Computed values

| compound | case | functional | remark | result |
|---|---|---|---|---|
| gas-phase proton-transfer reaction GeHF<sub>3</sub> + HF → GeF<sub>4</sub> + H<sub>2</sub> | - | PBE0-D3(BJ)//ωB97X-D3(BJ) | - | reaction enthalpy ΔH<sub>r</sub> (298 K) -27.0 kJ/mol |
| gas-phase proton-transfer reaction Hf(CH<sub>3</sub>O)<sub>3</sub>F + CH<sub>3</sub>OH → Hf(CH<sub>3</sub>O)<sub>4</sub> + HF | - | CCSD(T)//ωB97X-D3(BJ) | the same calculation in ωB97M-V missed its lab check on transition metals' reaction enthalpies | reaction enthalpy ΔH<sub>r</sub> (298 K) 42.4 kJ/mol |
| the gas-phase protolysis MoHCp(CO)3 + CH3OH → MoH(CH3O)(CO)3 + CpH | - | r²SCAN-D4//ωB97X-D3(BJ) | the same calculation in ωB97M-V missed its lab check on transition metals' reaction enthalpies | reaction enthalpy ΔH<sub>r</sub> (298 K) 142.6 kJ/mol |
| gas-phase proton-transfer reaction MoF<sub>6</sub> + PH<sub>3</sub> → Mo(PH<sub>2</sub>)F<sub>5</sub> + HF | - | ωB97M-V//ωB97X-D3(BJ) | this method missed its lab check on transition metals' reaction enthalpies | reaction enthalpy ΔH<sub>r</sub> (298 K) 82.8 kJ/mol; reaction free energy ΔG at 100 °C and 1 bar 77.5 kJ/mol; reaction free energy ΔG at 200 °C and 1 bar 75.9 kJ/mol; reaction free energy ΔG at 300 °C and 1 bar 74.0 kJ/mol; reaction free energy ΔG at 400 °C and 1 bar 72.0 kJ/mol |
| gas-phase reaction Ru(cyclo[CHCHCHCHN])(EtCp) + Si(OH)3(Si(OH)3) → Ru(cyclo[CHCHCHCHN])(Si(OH)3) + Si(OH)3(cyclo[C(CH2CH3)CHCHCHCH]) | second reactant: a molecular model of an oxygen vacancy, which is an Si-Si bond; surface modeled: silica | ωB97M-V//ωB97X-D3(BJ) | not checked against measurements; the new group bends back onto the metal, which a surface may not allow | reaction enthalpy ΔH<sub>r</sub> (298 K) 281.0 kJ/mol; reaction free energy ΔG at 100 °C and 1 bar 275.2 kJ/mol; reaction free energy ΔG at 200 °C and 1 bar 273.5 kJ/mol; reaction free energy ΔG at 300 °C and 1 bar 271.8 kJ/mol; reaction free energy ΔG at 400 °C and 1 bar 270.1 kJ/mol |
| gas-phase formation of Nb(CH<sub>3</sub>)<sub>4</sub>F and Al(CH<sub>3</sub>)<sub>2</sub>F from Nb(CH<sub>3</sub>)<sub>3</sub>F<sub>2</sub> and Al(CH<sub>3</sub>)<sub>3</sub> via ligand exchange | - | r²SCAN-D4//ωB97X-D3(BJ) | not checked against measurements | reaction enthalpy ΔH<sub>r</sub> (298 K) 43.0 kJ/mol |
| the gas-phase protolysis Al(C2H5)2Cl + HCl → Al(C2H5)Cl2 + C2H6 | - | PBE0-D3(BJ)//ωB97X-D3(BJ) | - | reaction enthalpy ΔH<sub>r</sub> (298 K) -164.7 kJ/mol |
| gas-phase ligand exchange AlH(CH3CH(CH3)O)(CH3) + AlH3 → AlH2(CH3CH(CH3)O) + AlH2(CH3) | - | ωB97M-V//ωB97X-D3(BJ) | not checked against measurements | reaction enthalpy ΔH<sub>r</sub> (298 K) 3.0 kJ/mol; reaction free energy ΔG at 100 °C and 1 bar -5.5 kJ/mol; reaction free energy ΔG at 200 °C and 1 bar -8.3 kJ/mol; reaction free energy ΔG at 300 °C and 1 bar -11.1 kJ/mol; reaction free energy ΔG at 400 °C and 1 bar -14.0 kJ/mol |
| the gas-phase ligand exchange Ta(CH3)3Cl2 + Ga(CH3)3 → Ta(CH3)4Cl + Ga(CH3)2Cl | - | ωB97M-V//ωB97X-D3(BJ) | not checked against measurements | reaction enthalpy ΔH<sub>r</sub> (298 K) 42.6 kJ/mol; reaction free energy ΔG at 100 °C and 1 bar 35.4 kJ/mol; reaction free energy ΔG at 200 °C and 1 bar 33.0 kJ/mol; reaction free energy ΔG at 300 °C and 1 bar 30.4 kJ/mol; reaction free energy ΔG at 400 °C and 1 bar 27.7 kJ/mol |
| gas-phase protolysis Sc(acac)3 + CH3OH → Sc(CH3O)(acac)2 + Hacac | Hacac: acetylacetone (enol), acac: acetylacetonate | PBE0-D3(BJ)//ωB97X-D3(BJ) | the same calculation in ωB97M-V missed its lab check on transition metals' reaction enthalpies | reaction enthalpy ΔH<sub>r</sub> (298 K) 67.3 kJ/mol |
| gas-phase proton-transfer reaction RhCl(CO)<sub>2</sub> + PH<sub>3</sub> → Rh(PH<sub>2</sub>)(CO)<sub>2</sub> + HCl | - | PW6B95-D3(BJ)//ωB97X-D3(BJ) | the same calculation in ωB97M-V missed its lab check on transition metals' reaction enthalpies | reaction enthalpy ΔH<sub>r</sub> (298 K) 39.5 kJ/mol |
| gas-phase formation of RhH(CO)<sub>2</sub> and GeH<sub>3</sub>Cl from RhCl(CO)<sub>2</sub> and GeH<sub>4</sub> via ligand exchange | - | ωB97M-V//ωB97X-D3(BJ) | not checked against measurements | reaction enthalpy ΔH<sub>r</sub> (298 K) 15.0 kJ/mol; reaction free energy ΔG at 100 °C and 1 bar 6.3 kJ/mol; reaction free energy ΔG at 200 °C and 1 bar 3.7 kJ/mol; reaction free energy ΔG at 300 °C and 1 bar 1.0 kJ/mol; reaction free energy ΔG at 400 °C and 1 bar -1.7 kJ/mol |
| gas-phase formation of SnHCl and GeH<sub>3</sub>Cl from SnCl<sub>2</sub> and GeH<sub>4</sub> via ligand exchange | - | CCSD(T)//ωB97X-D3(BJ) | not checked against measurements | reaction enthalpy ΔH<sub>r</sub> (298 K) 85.5 kJ/mol |
| gas-phase reaction of Al(CH<sub>3</sub>CH(CH<sub>3</sub>)O)(CH<sub>3</sub>)<sub>2</sub> with CH<sub>3</sub>OH to form Al(CH<sub>3</sub>CH(CH<sub>3</sub>)O)(CH<sub>3</sub>O)(CH<sub>3</sub>) and CH<sub>4</sub> | - | CCSD(T)//ωB97X-D3(BJ) | - | reaction enthalpy ΔH<sub>r</sub> (298 K) -139.1 kJ/mol |
| gas-phase insertion TaH3Cp2 + GeH2 → TaH2(GeH3)Cp2 | - | PW6B95-D3(BJ)//ωB97X-D3(BJ) | the same calculation in ωB97M-V missed its lab check on transition metals' reaction enthalpies | reaction enthalpy ΔH<sub>r</sub> (298 K) -213.6 kJ/mol |
| gas-phase formation of Hf(CH<sub>3</sub>)<sub>4</sub> and Al(CH<sub>3</sub>)<sub>2</sub>Cl from Hf(CH<sub>3</sub>)<sub>3</sub>Cl and Al(CH<sub>3</sub>)<sub>3</sub> via ligand exchange | - | CCSD(T)//ωB97X-D3(BJ) | not checked against measurements | reaction enthalpy ΔH<sub>r</sub> (298 K) 43.3 kJ/mol |